| formula | space group | method | remark | result |
|---|---|---|---|---|
| Cd3BeTe4 | I-42m | r2SCAN+rVV10 | without LO-TO splitting | maximum zone-center phonon frequency (no LO-TO splitting) 419 1/cm |
| HfTiSe4 | P2/m | r2SCAN+rVV10 | has imaginary modes; may be too low, without LO-TO splitting | frequency of the highest phonon mode 291 1/cm |